First-principles data

LiYPb2 [P4/mmm, #123]
functional: r2SCAN
mean Bader charge (Li): 0.87 e
mean Bader charge (Y): 1.53 e
mean Bader charge (Pb): -1.20 e

Sr2GeO4 [Pnma, #62]
functional: r2SCAN
mean Bader charge (Sr): 1.64 e
mean Bader charge (Ge): 2.36 e
mean Bader charge (O): -1.41 e

NbVRu [P4/nmm, #129]
functional: r2SCAN
mean Bader charge (Nb): 0.49 e
mean Bader charge (V): 0.70 e
mean Bader charge (Ru): -1.19 e

Ba3Sc4O9 [R-3, #148]
functional: r2SCAN
mean Bader charge (Ba): 1.53 e
mean Bader charge (Sc): 2.05 e
mean Bader charge (O): -1.42 e

Zr6CBi [R-3, #148]
functional: r2SCAN
mean Bader charge (Zr): 0.64 e
mean Bader charge (C): -2.37 e
mean Bader charge (Bi): -1.47 e

BaB4O6F2 [P21/c, #14]
functional: r2SCAN
mean Bader charge (Ba): 1.73 e
mean Bader charge (B): 2.45 e
mean Bader charge (O): -1.63 e
mean Bader charge (F): -0.87 e

Ag3PS4 [P-43n]
functional: r2SCAN
mean Bader charge (Ag): 0.47 e
mean Bader charge (P): 1.45 e
mean Bader charge (S): -0.72 e

Pd9Cu2Te [P4/mmm, #123]
functional: r2SCAN
mean Bader charge (Pd): -0.11 e
mean Bader charge (Cu): 0.31 e
mean Bader charge (Te): 0.39 e

Ba6TeSe5 [C2/m, #12]
functional: r2SCAN+rVV10
mean Bader charge (Ba): 1.44 e
mean Bader charge (Te): -1.39 e
mean Bader charge (Se): -1.44 e

Ta2Nb3W2 [C2/m, #12]
functional: r2SCAN
mean Bader charge (Ta): 0.27 e
mean Bader charge (Nb): 0.34 e
mean Bader charge (W): -0.78 e

LaY3Cr4O12 [Pm]
functional: r2SCAN+U
mean Bader charge (La): 2.13 e
mean Bader charge (Y): 2.24 e
mean Bader charge (Cr): 1.85 e
mean Bader charge (O): -1.35 e

CaCrP2O7 [P-1, #2]
functional: r2SCAN+U
mean Bader charge (Ca): 1.67 e
mean Bader charge (Cr): 1.56 e
mean Bader charge (P): 3.88 e
mean Bader charge (O): -1.57 e

YbP5 [P21, #4]
functional: r2SCAN
mean Bader charge (Yb): 1.63 e
mean Bader charge (P): -0.33 e

Mn2FeRu [F-43m]
functional: r2SCAN
mean Bader charge (Mn): 0.44 e
mean Bader charge (Fe): 0.19 e
mean Bader charge (Ru): -1.07 e

In4As3S [I-42m, #121]
functional: r2SCAN+rVV10
mean Bader charge (In): 0.85 e
mean Bader charge (As): -0.81 e
mean Bader charge (S): -0.97 e

Sc4Cu3Ga16 [P4/mmm]
functional: r2SCAN
mean Bader charge (Sc): 1.46 e
mean Bader charge (Cu): -0.36 e
mean Bader charge (Ga): -0.30 e

La2Rh7 [R-3m]
functional: r2SCAN
mean Bader charge (La): 1.51 e
mean Bader charge (Rh): -0.43 e

Mn2Co3Ge [P-3m1, #164]
functional: r2SCAN
mean Bader charge (Mn): 0.54 e
mean Bader charge (Co): -0.34 e
mean Bader charge (Ge): -0.07 e

HfV4Ru5 [P4/mmm, #123]
functional: r2SCAN
mean Bader charge (Hf): 1.38 e
mean Bader charge (V): 1.13 e
mean Bader charge (Ru): -1.18 e

Ca2Au2In3Al [Cm, #8]
functional: r2SCAN
mean Bader charge (Ca): 1.39 e
mean Bader charge (Au): -1.80 e
mean Bader charge (In): -0.10 e
mean Bader charge (Al): 1.11 e

InTe [P-6m2]
functional: r2SCAN+rVV10
mean Bader charge (In): 0.57 e
mean Bader charge (Te): -0.57 e

PtBi2 [Pnnm, #58]
functional: r2SCAN+rVV10
mean Bader charge (Pt): -0.86 e
mean Bader charge (Bi): 0.43 e

Sc5RuAu4 [P4/mmm, #123]
functional: r2SCAN
mean Bader charge (Sc): 1.62 e
mean Bader charge (Ru): -1.70 e
mean Bader charge (Au): -1.60 e

Li5NIBr [Imm2, #44]
functional: r2SCAN
mean Bader charge (Li): 0.88 e
mean Bader charge (N): -2.49 e
mean Bader charge (I): -0.94 e
mean Bader charge (Br): -0.95 e

Ca3Ru [Pnma, #62]
functional: r2SCAN
mean Bader charge (Ca): 1.11 e
mean Bader charge (Ru): -3.33 e

La3GeC [Pmc21, #26]
functional: r2SCAN
mean Bader charge (La): 1.35 e
mean Bader charge (Ge): -2.02 e
mean Bader charge (C): -2.02 e

C26H34N8NiO6S2 [P-1, #2]
functional: r2SCAN+rVV10
mean Bader charge (N): -0.88 e
mean Bader charge (H): 0.10 e
mean Bader charge (Ni): 1.33 e
mean Bader charge (C): 0.26 e
mean Bader charge (O): -0.77 e
mean Bader charge (S): 0.13 e

Tl2SrNpS4 [P2/m, #10]
functional: r2SCAN+rVV10
mean Bader charge (Tl): 0.60 e
mean Bader charge (Sr): 1.51 e
mean Bader charge (Np): 2.02 e
mean Bader charge (S): -1.18 e

RbInP2Se6 [P-1, #2]
functional: r2SCAN+rVV10
mean Bader charge (Rb): 0.82 e
mean Bader charge (In): 1.21 e
mean Bader charge (P): 0.42 e
mean Bader charge (Se): -0.48 e

Y2CuAu3Al4 [P-4m2, #115]
functional: r2SCAN
mean Bader charge (Y): 1.76 e
mean Bader charge (Cu): -1.05 e
mean Bader charge (Au): -2.95 e
mean Bader charge (Al): 1.59 e

Rb5AuOBr2 [Cmcm, #63]
functional: r2SCAN+rVV10
mean Bader charge (Rb): 0.79 e
mean Bader charge (Au): -0.79 e
mean Bader charge (O): -1.49 e
mean Bader charge (Br): -0.84 e

EuNiIO6 [P312, #149]
functional: r2SCAN
mean Bader charge (Eu): 2.15 e
mean Bader charge (Ni): 1.37 e
mean Bader charge (I): 3.63 e
mean Bader charge (O): -1.19 e